Computed values

rhombohedral RuFeCa₃S₈ (R3m); DFT-PBEsol; enthalpy of formation -0.86 eV atom⁻¹
Cr3Au7 (C2/m); MACE-MPA-0 (machine-learned potential) (remark: not the ground state); enthalpy of formation 0.11 eV atom⁻¹
hexagonal ZrIn₂C (P6₃/mmc); DFT (LDA); enthalpy of formation 0.68 eV atom⁻¹
tetragonal AgZrHf (I4mm); RPA@r2SCAN; enthalpy of formation -0.10 eV atom⁻¹
tetragonal Ti₂Sr₂As₂OF₂ (I4/mmm); SevenNet-l3i5 (machine-learned potential); enthalpy of formation -2.41 eV atom⁻¹
triclinic C₁₂H₁₆Cl₂CuN₄O₈ (P1̄); r2SCAN+D3(BJ); enthalpy of formation -0.17 eV atom⁻¹
Hf3Se4Te2 (C2/m); PET-OMAD-S (machine-learned potential) (remark: doubtful: it includes the strain energy of another functional's geometry); enthalpy of formation -1.15 eV atom⁻¹
tetragonal Pd₉Fe₇ (I4/mmm); SevenNet-0 (machine-learned potential) (remark: not the ground state; doubtful: it relaxed to a cell whose proportions differ from the given one's by over 8%); enthalpy of formation -0.08 eV atom⁻¹
Sn5SSe8Te (P3m1); DFT (LDA) (remark: doubtful: it includes the strain energy of another functional's geometry); enthalpy of formation -0.30 eV atom⁻¹
monoclinic Ta₂ScLuO₈ (P2); DFT-PBEsol; enthalpy of formation -3.29 eV atom⁻¹
monoclinic Ni₃HfSi₄ (Pm); PET-OMat-S (machine-learned potential); enthalpy of formation -0.42 eV atom⁻¹
tetragonal TiBaS₃ (P4mm); RPA@r2SCAN (remark: doubtful: it includes the strain energy of another functional's geometry); enthalpy of formation -1.92 eV atom⁻¹
monoclinic TaZr₂HfSe₈ (P2/m); r2SCAN+rVV10 (remark: doubtful: it includes the strain energy of another functional's geometry); enthalpy of formation -1.38 eV atom⁻¹
rhombohedral Ti₅C₃P₂ (R3̄m); SOGGA; enthalpy of formation -1.07 eV atom⁻¹
trigonal RhBaPO₆ (P3̄1c); DFT-PBEsol; enthalpy of formation -1.87 eV atom⁻¹
NbV2S5Se (P3m1); MACE-MPA-0 (machine-learned potential) (remark: doubtful: it includes the strain energy of another functional's geometry); enthalpy of formation -0.84 eV atom⁻¹
trigonal MnSrTeO₆ (P312); DFT-PBEsol; enthalpy of formation -1.89 eV atom⁻¹
tetragonal Al₃Ir₂Mn (P4/mmm); DFT-r2SCAN (remark: doubtful); enthalpy of formation -0.81 eV atom⁻¹
hexagonal SnIn₄C₂Te (P6̄m2); DFT-r2SCAN; enthalpy of formation 0.59 eV atom⁻¹
tetragonal Al₃Pt₂Nb (P4/mmm); PET-OMat-S (machine-learned potential); enthalpy of formation -0.73 eV atom⁻¹
cubic BiFePb₂O₆ (Fm3̄m); DFT-r2SCAN; enthalpy of formation -1.19 eV atom⁻¹
trigonal BiInAu₂Ni (P3m1); DFT-r2SCAN; enthalpy of formation 0.06 eV atom⁻¹
cubic Pt₇Sb (Fm3̄m); PET-OMat-S (machine-learned potential); enthalpy of formation -0.12 eV atom⁻¹
monoclinic Al₆N₃As₂Sb (Cm); optB88-vdW (remark: doubtful: it includes the strain energy of another functional's geometry); enthalpy of formation -0.78 eV atom⁻¹
monoclinic TiSr₂Ba₂GeS₈ (Pm); DFT-PBEsol; enthalpy of formation -1.67 eV atom⁻¹
LiH2I (P21/m); rev-vdW-DF2; enthalpy of formation -0.72 eV atom⁻¹
tetragonal Pb₂ZnTi (P4/mmm); DFT-HSE06; enthalpy of formation 0.17 eV atom⁻¹
hexagonal Al₃ScC₃ (P6₃/mmc); DFT-HSE06; enthalpy of formation -0.49 eV atom⁻¹
cubic FeLuSr₂O₆ (Fm3̄m); DFT-r2SCAN (remark: not the ground state); enthalpy of formation -2.76 eV atom⁻¹
Nb3SnO8 (P2); DFT-r2SCAN; enthalpy of formation -2.57 eV atom⁻¹
orthorhombic NiIrMnTa (Pmmm); DFT (LDA) (remark: doubtful); enthalpy of formation -0.36 eV atom⁻¹
rhombohedral Cu₅PtCo (R3m); DFT-PBEsol; enthalpy of formation 0.04 eV atom⁻¹